First-principles data

r2SCAN+rVV10 shifted to the HSE06 gap run on C11H9CdN7O4 (space group P-1) finished: n(589 nm) at 23° from c = 1.59, n (λ = 589 nm, E at 43° to a) = 1.94, refractive index at 589 nm in a direction 12° from the b axis = 2.01
r2SCAN+rVV10 shifted to the HSE06 gap run on ordered Hg0.5Cd0.5S (space group P-4m2) finished: refractive index for 589 nm light polarised normal to the c axis = 2.69, refractive index for 589 nm light polarised parallel to the c-axis = 2.68
r2SCAN shifted to the HSE06 gap run on Al3Ca3SbSi2O14 (space group P321) finished: refractive index for 589 nm light polarised normal to the c axis = 1.70, refractive index for 589 nm light polarised parallel to the c-axis = 1.71
r2SCAN+rVV10 shifted to the HSE06 gap run on PbKCsCl4 (space group I4mm) finished: refractive index for 589 nm light polarised normal to the c axis = 1.85, refractive index for 589 nm light polarised parallel to the c-axis = 1.79
r2SCAN+rVV10 shifted to the HSE06 gap run on C15H10BF2NO (space group P-1) finished: n (λ = 589 nm, E at 19° to a) = 1.57, refractive index at 589 nm in a direction 33° from the b axis = 2.05, n(589 nm) at 41° from c = 2.54
r2SCAN shifted to the HSE06 gap run on Al2NiS4 (space group Imma) finished: n (E ∥ a, λ = 589 nm) = 2.84, b-axis refractive index at 589 nm = 2.98, refractive index for 589 nm light polarised parallel to the c-axis = 2.92
r2SCAN shifted to the HSE06 gap run on In2KF7 (space group Immm) finished: n (E ∥ a, λ = 589 nm) = 1.48, b-axis refractive index at 589 nm = 1.47, refractive index for 589 nm light polarised parallel to the c-axis = 1.48
r2SCAN+rVV10 shifted to the HSE06 gap run on Ba2LaInS5 (space group Cmc21) finished: n (E ∥ a, λ = 589 nm) = 2.49, b-axis refractive index at 589 nm = 2.44, refractive index for 589 nm light polarised parallel to the c-axis = 2.47
r2SCAN shifted to the HSE06 gap run on Au2PbF8 (space group I422) finished: refractive index for 589 nm light polarised normal to the c axis = 1.70, refractive index for 589 nm light polarised parallel to the c-axis = 1.83
r2SCAN shifted to the HSE06 gap run on inverse spinel Zn2SnO4 (space group Imma) finished: n (E ∥ a, λ = 589 nm) = 1.95, b-axis refractive index at 589 nm = 1.98, refractive index for 589 nm light polarised parallel to the c-axis = 1.98; vs observed: Zn2SnO4 (Fd-3m): refractive index 2
r2SCAN shifted to the HSE06 gap run on HgPbSrO2Cl2 (space group Cm) finished: refractive index at 589 nm approximately along c* = 2.04, b-axis refractive index at 589 nm = 2.05, n (λ = 589 nm, E at 3° to a) = 2.10
r2SCAN shifted to the HSE06 gap run on ordered Mg0.5Cd0.5S (space group P3m1) finished: refractive index for 589 nm light polarised normal to the c axis = 2.38, refractive index for 589 nm light polarised parallel to the c-axis = 2.53
r2SCAN+rVV10 shifted to the HSE06 gap run on C6H4Cu2N2S2 (space group Ama2) finished: n (E ∥ a, λ = 589 nm) = 1.95, b-axis refractive index at 589 nm = 2.07, refractive index for 589 nm light polarised parallel to the c-axis = 2.64
r2SCAN shifted to the HSE06 gap run on AlAuS2 (space group P2/c) finished: b-axis refractive index at 589 nm = 2.69, n (λ = 589 nm, E at 3° to a) = 3.14, refractive index at 589 nm approximately along c* = 3.37
r2SCAN+U shifted to the HSE06 gap run on Mn3V(PO4)4 (space group Pm) finished: b-axis refractive index at 589 nm = 2.49, n(589 nm) at 23° from c = 2.04, n (λ = 589 nm, E at 23° to a) = 2.56
r2SCAN shifted to the HSE06 gap run on CdK2CsH5 (space group I4/mcm) finished: refractive index for 589 nm light polarised normal to the c axis = 1.76, refractive index for 589 nm light polarised parallel to the c-axis = 1.79
r2SCAN shifted to the HSE06 gap run on β-lithium orthotantalate (space group C2/c) finished: n (λ = 589 nm, E at 58° to a) = 1.92, b-axis refractive index at 589 nm = 1.94, n(589 nm) at 31° from c = 1.95
r2SCAN+rVV10 shifted to the HSE06 gap run on PuK3Br7 (space group Cm) finished: n (λ = 589 nm, E at 33° to a) = 0.67, n(589 nm) at 47° from c = 1.69, b-axis refractive index at 589 nm = 1.97
r2SCAN+rVV10 shifted to the HSE06 gap run on C2H6NaO3PSe (space group P2_1/c) finished: n(589 nm) at 21° from c = 1.63, b-axis refractive index at 589 nm = 1.69, n (λ = 589 nm, E at 17° to a) = 1.74
r2SCAN+rVV10 shifted to the HSE06 gap run on TlRbI2 (space group R-3m) finished: refractive index for 589 nm light polarised normal to the c axis = 2.08, refractive index for 589 nm light polarised parallel to the c-axis = 2.05
r2SCAN shifted to the HSE06 gap run on Cu2BiLaO2Se2 (space group P4mm) finished: refractive index for 589 nm light polarised normal to the c axis = 3.26, refractive index for 589 nm light polarised parallel to the c-axis = 3.24
r2SCAN+rVV10 shifted to the HSE06 gap run on PaInLiCl6 (space group P-31c) finished: refractive index for 589 nm light polarised normal to the c axis = 1.79, refractive index for 589 nm light polarised parallel to the c-axis = 1.80
r2SCAN shifted to the HSE06 gap run on Ag2PdO2 (space group C2/m) finished: b-axis refractive index at 589 nm = 3.84, n(589 nm) at 12° from c = 3.89, n (λ = 589 nm, E at 16° to a) = 4.54
r2SCAN+rVV10 shifted to the HSE06 gap run on PuLiBr5 (space group C2/c) finished: b-axis refractive index at 589 nm = 2.22, n(589 nm) at 44° from c = 2.23, n (λ = 589 nm, E at 17° to a) = 2.44